Calculated properties

Q: What does PBEsol give for Cl_C in cubic diamond (C) (-1 charge state with 2 unpaired e⁻) (remark: from a small supercell, whose images affect the defect strongly; the force constants are rough)?
A: The smallest eigenvalue of the on-site force-constant matrix of Cl is 17.3 eV/Å², the on-site force constant of Cl along the intermediate principal axis is 23.6 eV/Å² and the on-site IFC of Cl (stiffest axis) is 26.4 eV/Å².

Task: estimate the ωB97X-D3(BJ) result for the gas-phase proton-transfer reaction WO₂Cl₂ + CH₃OH → WO₂(CH₃O)Cl + HCl.
Answer: first reactant's reacting W–Cl bond length 2.25 angstrom, Mayer bond order of the first reactant's reacting tungsten–chlorine bond 1.09, Hirshfeld charge of W in the first reactant 0.78 e, reacting H-O bond distance in reactant 2 0.96 angstrom and Mayer's bond order for the reacting hydrogen-oxygen bond in the second-listed reactant 0.98

Task: estimate the rev-vdW-DF2 result for solid Zr(C5H5)2(CH3Se)2 (CH3Se has SMILES C[Se-]) (molecular crystal, space group P41212, 4 formula units per primitive cell, hypothetical packing copied from the Hf analogue).
Answer: ρ 2.054 g/cm^3, lattice constant a 9.526 Å and lattice constant c 14.588 Å

Q: What does RPBE ΔSCF on r2SCAN+rVV10 geometries give for a C atom (bonded to 3 H and Si) of intact adsorbed SiMe2(NMe2)2 on TaN(100) (cubic, clean, distorted) (0.65 nm⁻² coverage) (remark: its lab check passed, but had no case like this; the thin slab distorts; the surface is metastable, as it has a lower form; partly dissociated, with a bond stretched by over 18%; the slab is probably too thin, so it may be 0.4 eV off; the hole is probably overscreened in this small cell)?
A: The carbon 1s electron binding energy below the Fermi level after calibration against a single experimental peak is 285.29 eV.

Task: estimate the rev-vdW-DF2 result for CO adspecies on the Si termination of TaSi₂(101̄2).
Answer: nearest-neighbour C_ads–Ta_surf distance 2.12 angstrom and intramolecular C–O bond length of the adsorbed species 1.16 angstrom

Task: estimate the HSE06 on r2SCAN geometries result for an O atom (bonded to 1 Ga and 2 Zn; 3.41 Å from the defect) at interstitial H (charge -1; as H on metal; nearest metals Zn at 1.6 Å, Zn at 1.6 Å, In at 2.7 Å, Zn at 3.1 Å and Zn at 3.2 Å) in amorphous In-Ga-Zn oxide (In:Ga:Zn = 1:3:6) (remark: such values missed their lab check; a learned potential made the glass; usually not the lowest form at this charge; includes a lasting rearrangement of the glass).
Answer: C_Q(¹⁷O) 6.26 MHz

Task: estimate the PBE0-D3(BJ) on r2SCAN+rVV10 geometries result for the reaction Si-O + HF → Si-F + H-O of one molecule with one Si-O bond in borosilicate glass with an atomic ratio B:Si = 4:15 (modeled as Si₃₀B₈O₇₂) (breaking one 1.63 Å bond picked to give a low-energy product, where the target Si has 4 bonds to O and the outgoing O has 1 to B and 1 to Si, meeting at 137°) (remark: not checked against measurements; the glass is a bond-switching model).
Answer: energy of the pre-reaction complex relative to the gas-phase molecule and the bare glass -0.15 eV

Task: estimate the r2SCAN+rVV10 result for the band of the Si-O stretch of O bonded to two Al and Si (mixed with the skeletal bend at Si bonded to three C and O; one mode per cell) at the reacting site after the step O-H* + SiMe3Cl → O-SiMe3* + HCl on hydroxylated α-Al2O3(0001), with 15.3 bridging OH per nm² (1.4 nm² cell) (remark: not checked against measurements; the product may have lower forms).
Answer: infrared intensity per cell for polarization perpendicular to the surface 180 km/mol

Task: estimate the a collision-limit estimate on ωB97M-V//PBE0-D3(BJ) result for the gas-phase reaction SiH2(NH3) → SiH2 + NH3 (remark: not checked against measurements).
Answer: log10 k_∞ (s⁻¹), upper bound, 200 °C 4.9, log10 k_∞ (s⁻¹), upper bound, 300 °C 7.0 and log10 k_∞ (s⁻¹), upper bound, 400 °C 8.4

Task: estimate the scalar-relativistic ωB97M-V result for an isolated Kr⁰–Sb⁰ atom pair (lowest-energy state found, separate α and β spatial orbitals) (remark: unlike r2SCAN's).
Answer: difference between the numbers of majority- and minority-spin electrons at 0.4 Å 1, difference between the numbers of majority- and minority-spin electrons at 0.5 Å 3, difference between the numbers of majority- and minority-spin electrons at 0.6 Å 3, difference between the numbers of majority- and minority-spin electrons at 0.7 Å 1 and difference between the numbers of majority- and minority-spin electrons at 2.6 Å 1

Task: estimate the r2SCAN+rVV10 result for antipolar ZrO₂ (orthorhombic, Pbca, No. 61) with cation-site occupancies of 6.25% La and 3.12% Ce and a compensating O-site vacancy fraction of 1.56% (0 GPa, Zr₂₉La₂CeO₆₃ quasirandom supercell, single configuration) (remark: not checked against measurements).
Answer: shortest lattice parameter of the pseudocubic cell 5.076 angstrom, intermediate pseudocubic lattice constant 5.150 angstrom and maximum pseudocubic lattice parameter 5.292 angstrom

Task: estimate the r2SCAN-D4//ωB97X-D3(BJ) result for the gas-phase proton-transfer reaction IrF₆ + HCOOH → Ir(HCOO)F₅ + HF (remark: the same calculation in ωB97M-V missed its lab check on activation energies; strong spin-orbit coupling is left out).
Answer: activation enthalpy ΔH‡ at 298 K (quartet pathway, relative to isolated reactants) 173.4 kJ mol⁻¹

Q: What does B2GP-PLYP-D3(BJ)//ωB97X-D3(BJ) give for the gas-phase dissociative ionization e⁻ + Hf(NMe2) → Hf⁺ + NMe2 + 2 e⁻ (remark: not checked against measurements; an atom's spin-orbit lowering may be too small)?
A: The thermochemical threshold at 0 K is 10.53 eV.

Task: estimate the PBEsol + Boltzmann transport result for fcc Ag(111) with one adsorbed Ag atom per cell (117 Å² surface cell) (remark: the same calculation in r2SCAN missed its lab check).
Answer: drift-momentum loss fraction 1 − p on electron scattering (specular = 0) 0.296, surface-scattering contribution to the resistivity–thickness product per surface, thick-film limit 4.54 μΩ cm nm, σ_diff per defect 20.1 Å² and Δ(ρt) relative to the clean surface, per defect per nm² 3.07 μΩ cm nm

Q: What does transition-state theory with Eckart tunneling on r2SCAN-D4//ωB97X-D3(BJ) give for the exchange reaction SiHCl₃(g) + SiH₃N(CH₃)₂(g) → SiHCl₂N(CH₃)₂(g) + SiH₃Cl(g) (remark: not checked against measurements; part of the path wasn't followed, so the barrier may be higher)?
A: The log₁₀ of the second-order rate constant (cm³ molecule⁻¹ s⁻¹) in the infinite-pressure limit at 100 °C is -23.6, the log₁₀ of the second-order rate constant (cm³ molecule⁻¹ s⁻¹) in the infinite-pressure limit at 200 °C is -22.0, the log₁₀ of the second-order rate constant (cm³ molecule⁻¹ s⁻¹) in the infinite-pressure limit at 300 °C is -20.9 and the log₁₀ of the second-order rate constant (cm³ molecule⁻¹ s⁻¹) in the infinite-pressure limit at 400 °C is -20.1.

Q: What does rev-vdW-DF2 give for atomic C adsorbed on Ru(0001) precovered with 3.9 N per nm² (1.02 nm² cell) (remark: the layer rearranges into a higher form than its reference, and a lower one may exist; the search may have missed a lower arrangement of the layer)?
A: The nearest-neighbour C_ads–Ru_surf distance is 1.92 angstrom.